{"compound": "Ruddlesden-Popper barium orthostannate", "method": "r2SCAN meta-GGA", "static dielectric constant": 17}
{"compound": "zirconium trisulfide", "space_group": "P21/m", "system": "+2% uniaxial strain along [100], other dimensions held", "method": "HSE06+D3", "remark": "without LO-TO splitting", "highest zone-center phonon frequency [cm-1]": 560, "measured": "unstrained ZrS3 (P21/m): highest zone-centre phonon 530 cm⁻¹ (298 K, Ag mode, Raman)"}
{"compound": "ZnO", "space_group": "P3m1", "method": "PET-MAD-S 1.6 (machine-learned potential)", "lowest optical phonon at the zone centre (negative if imaginary) [cm⁻¹]": 57.15}
{"compound": "Au1 Fe1 I4", "space_group": "I-4", "method": "AM05", "remark": "not the ground state", "lowest optical phonon at the zone centre (negative if imaginary) [cm⁻¹]": 24.13}
{"compound": "Ag1 Br2 K1", "space_group": "P4/nmm", "method": "r2SCAN+D3(BJ)-ATM", "theoretical band gap [eV]": 2.2}
{"compound": "Co1 In5 Lu1", "space_group": "P4/mmm", "method": "DFT (PBEsol)", "remark": "without LO-TO splitting", "highest zone-center phonon frequency [cm-1]": 205}
{"compound": "Au4 Y1", "space_group": "I4/mmm", "method": "vdW-DF-cx", "density of states within about 0.2 eV of the Fermi level [states/eV per atom]": 0.376}
{"compound": "ordered AlP0.6Sb0.4", "space_group": "R3m", "method": "r2SCAN meta-GGA", "remark": "without LO-TO splitting", "highest zone-center phonon frequency [cm-1]": 456}
{"compound": "Ca1 Pt4 Y3 Zn2", "space_group": "C2", "method": "PET-OMAD-S (machine-learned potential)", "volume [Å³/atom]": 20}
{"compound": "B2 N1 P1", "space_group": "Pmc21", "method": "DFT (PBEsol)", "lowest optical phonon at the zone centre (negative if imaginary) [cm⁻¹]": 243.0}
{"compound": "In4TeSeS2", "space_group": "R3m", "method": "RS-DDH", "theoretical band gap [eV]": 1.0}
{"compound": "SnZnSe2", "space_group": "Cm", "method": "DFT (PBEsol)", "volume [Å³/atom]": 27}
{"compound": "Al1 H3 Rb3 Sb3 Sc2", "space_group": "R3", "method": "r2SCAN0", "volume [Å³/atom]": 30}
{"compound": "Cu1 Pd7", "space_group": "Fm-3m", "method": "r2SCAN meta-GGA", "remark": "doubtful", "density of states within about 0.2 eV of the Fermi level [states/eV per atom]": 1.448}
{"compound": "Co4Ga3Ge", "space_group": "P4/mmm", "system": "+1% uniaxial strain along [110]", "method": "PBEsol+DMFT", "largest lasting moment of a d shell in the paramagnet [μB]": 0.309, "largest instantaneous moment of a d shell [μB]": 1.382, "mass enhancement of the quasiparticles": 1.576}
{"compound": "As1 Br3 Mg3", "space_group": "Pm", "method": "PET-OMAD-S+D3(BJ) (machine-learned potential)", "remark": "doubtful: it relaxed to a cell whose proportions differ from the given one's by over 8%; without LO-TO splitting", "highest zone-center phonon frequency [cm-1]": 379}
{"compound": "Ag1 Cs3 O2", "space_group": "Ibam", "method": "r2SCAN meta-GGA", "density [g/cm³]": 5.087, "mean distance to the nearest neighbour [Å]": 2.488, "lattice constant a [Å]": 6.803, "lattice constant b [Å]": 13.33, "lattice constant c [Å]": 7.754, "mean distance from the Cs site to its 4 nearest neighbours [Å]": 3.131}
{"compound": "Lu3 P6 Y1 Zr2", "space_group": "Amm2", "system": "-0.75% biaxial strain in the (010) plane", "method": "r2SCAN meta-GGA", "lowest optical phonon at the zone centre (negative if imaginary) [cm⁻¹]": 82.54}
{"compound": "Ge1 La2 Ni3", "space_group": "P-6m2", "system": "+0.5% biaxial strain in the (0001) plane", "method": "MACE-MPA-0 (machine-learned potential)", "energy relative to the unstrained cell [meV/atom]": 0.411, "mean in-plane stress, positive in tension [GPa]": 0.647}
{"compound": "As1 Ga4 N3", "space_group": "Cm", "method": "vdW-DF3-opt2", "density of states within about 0.4 eV of the Fermi level [states/eV per atom]": 0.073}
{"compound": "Ga2 In1 Sb3", "space_group": "Cmc21", "method": "AK13", "hole mass (harmonic mean over directions) [m_e]": 0.076}
{"compound": "magnesium cyanamide", "space_group": "R-3m", "method": "GLLB-SC", "theoretical smallest direct gap [eV]": 7.226}
{"compound": "Sc4SnSiO4", "space_group": "Cmmm", "method": "DFT (PBEsol)", "bulk modulus [GPa]": 82}
{"compound": "ZnInAlSe2S2", "space_group": "C2", "method": "r2SCAN meta-GGA", "highest zone-centre vibration of the computed cell [cm⁻¹]": 438.0, "energy of mixing from ZnInAlS4 and ZnInAlSe4 in the I-4 structure [meV/atom]": 4.066}